PdScSi₂ in Cmcm | r2SCAN | plasma frequency: 4.34 eV | rms Fermi velocity: 6.11 ×10⁵ m/s | resistivity times mean free path: 16.8 ×10⁻¹⁶ Ω m² | lowest plasma frequency: 2.68 eV | highest plasma frequency: 5.14 eV | resistivity times mean free path along best axis: 12.0 ×10⁻¹⁶ Ω m²
Cu₃Ni₂Y₂ in C2/m | r2SCAN | mean Bader charge (Y): 1.60 e | mean Bader charge (Ni): -0.71 e | mean Bader charge (Cu): -0.59 e
CoMnLaP₂ in I4̄m2 | r2SCAN | resistivity times mean free path along worst axis: 41.8 ×10⁻¹⁶ Ω m²
SnAlSrH in P3m1 | r2SCAN shifted to the HSE06 gap | calculated onset above band gap: 0.67 eV | onset of direct absorption at 10 per μm: 2.15 eV | direct absorption at 589 nm: 8.5 per μm | efficiency of an ideal solar cell 0.5 μm thick by direct absorption: 14.6 %
Nb₃MnS₆ in P6₃22 | r2SCAN | magnetic moment: 0.4 μB per atom
V₂Ba₃O₇ in I4/mmm | r2SCAN+U shifted to the HSE06 gap | refractive index at 589 nm (across c): 2.24 | refractive index at 589 nm (along c): 2.41
Cu₂Pt₃Pd₄ in C2/m | r2SCAN | bulk modulus: 209 GPa
ZnSO₄ in F4̄3m | r2SCAN | elastic constant (C11): 84.8 GPa | elastic constant (C12): 75.5 GPa | elastic constant (C44): 15.4 GPa